Simulation summary

Sc3Si (P63/mmc, No. 194) by DFT (PBEsol) -> heat of formation -0.44 eV atom⁻¹
BaCu4As2 (Cmmm, No. 65) by HSE06 hybrid DFT -> heat of formation -0.45 eV atom⁻¹
PtNiCuAl3 (P4mm) by SCAN (remark: doubtful: it includes the strain energy of another functional's geometry) -> heat of formation -0.78 eV atom⁻¹
WTi2SiC4 (P3m1) by r2SCAN+rVV10 -> heat of formation -0.07 eV atom⁻¹
TiFe4Au (F-43m, No. 216) by MACE-MPA-0 (machine-learned potential) -> heat of formation -0.12 eV atom⁻¹
La2NiC2 (I4/mmm, No. 139) by HSE06 hybrid DFT -> heat of formation -0.01 eV atom⁻¹
KAgF2 (R-3m, No. 166) by SevenNet-0 (machine-learned potential) (remark: doubtful: it relaxed to a cell whose proportions differ from the given one's by over 8%) -> heat of formation -1.87 eV atom⁻¹
Zn2Sn2AsBiSb2 (C2, No. 5) by vdW-DF3-opt2 -> heat of formation -0.02 eV atom⁻¹
TiMoRu3Ni3 (P4mm, No. 99) by HSE06 hybrid DFT (remark: doubtful: it includes the strain energy of another functional's geometry) -> heat of formation -0.16 eV atom⁻¹
Si6SnC2Ge3 (Fmm2) by MS-PBEl (remark: doubtful: it includes the strain energy of another functional's geometry) -> heat of formation 0.31 eV atom⁻¹
HfTaTiSi6 (P2, No. 3) by DFT (PBEsol) -> heat of formation -0.62 eV atom⁻¹
InGa3P2As2 (Pm, No. 6) by r2SCAN meta-GGA -> heat of formation -0.42 eV atom⁻¹
CsRbH2Cl4 (I422) by WC -> heat of formation -1.48 eV atom⁻¹
Hg3CdSe2Te2 (R3m, No. 160) by PET-MAD-S 1.6 (machine-learned potential) -> heat of formation -0.34 eV atom⁻¹
Nb5Ga (P2/m, No. 10) by DFT (PBEsol) (remark: doubtful: it relaxed to a cell whose proportions differ from the given one's by over 8%) -> heat of formation -0.14 eV atom⁻¹
BaB2SiS6 (P1, No. 1) by RPA@r2SCAN -> heat of formation -1.16 eV atom⁻¹